Simulation summary

Q: What does r2SCAN+SOC give for Nb5Mo (110) (P4/mmm) (9.2-Å-thick slab)?
A: The average DOS within approximately ±0.2 eV of the Fermi level is 1.096 states/eV per atom.

Task: estimate the r2SCAN result for AgCuTeO (100) (P4/nmm) (5.6-Å-thick slab).
Answer: WF 5.04 eV

As measured, CdS (P63mc) has an electron affinity of 4.5 eV.
Q: What does HSE06 give for CdS (11-20) (R3m) (6.2-Å-thick slab)?
A: The CBM depth below vacuum is 3.70 eV.

Task: estimate the LDA result for the (010) surface of Zr3Ti2N5 (Immm) (6.7 Å film) (remark: doubtful).
Answer: average DOS within approximately ±0.2 eV of the Fermi level 0.440 states/eV per atom

Q: What does r2SCANh give for SrSc2O4 (Fd-3m)?
A: The theoretical widest band gap in the vicinity of the Fermi level is 5.004 eV and the theoretical electronic gap between occupied and empty levels is 5.004 eV.

Q: What does PBEsol give for the (100) surface of MgTl2SiTe4 (I-42m) (12.5 Å film)?
A: The VBM depth below vacuum is 5.29 eV.

Q: What does LDA give for Ca2Mg3Ag (P63/mmc)?
A: The average DOS within approximately ±0.4 eV of the Fermi level is 0.623 states/eV per atom.

Q: What does r2SCAN give for V_H[0] (site 1 of 2) in CaH4SeO6 (C2/c) (24-atom simulation cell)?
A: The total spin moment per cell is 1 μ_B.

Q: What does r2SCAN give for Pt_Sn in SnSb2Te4 (R-3m) (1 out of 4) (remark: doubtful: the moment doesn't fit the electron count, so bands are partly filled on this k-mesh)?
A: The total spin moment per cell is 1.105 μ_B and the largest atomic spin magnetic moment is 0.253 μ_B.

Q: What does r2SCAN give for Mg_Sc in AlB2-type ScB2 (1 out of 8)?
A: The average DOS within approximately ±0.4 eV of the Fermi level is 0.255 states/eV per atom.

Q: What does r2SCAN+SOC give for V7Rh (100) (I4/mmm) (6.3-Å-thick slab) (remark: doubtful: it includes the strain energy of another functional's geometry)?
A: The surface formation energy is 2.89 J m⁻².

Q: What does HSE06 give for the (11-20) surface of AuCu3Sn2Bi2 (P3m1) (10.7 Å film) (remark: doubtful: it includes the strain energy of another functional's geometry)?
A: The surface formation energy is 0.65 J m⁻².

Q: What does PET-MAD-S 1.6+D3(BJ) (machine-learned potential) give for Al3GaP4S12Se4 (P1)?
A: The transverse elastic wave velocity in the polycrystal is 2.493 km/s and the Debye temperature from elastic constants is 288.8 K.

Q: What does r2SCAN+SOC give for Cu2SiTe3 (100) (Imm2) (8.4-Å-thick slab)?
A: The WF is 4.90 eV.

Q: What does r2SCAN+D3(BJ) give for Mg2Pd3Sn (P-3m1)?
A: The heat of formation is -0.73 eV atom⁻¹.

Task: estimate the PBEsol result for MgGa (11-20) (P-6m2) (7.9-Å-thick slab).
Answer: surface formation energy 0.73 J m⁻²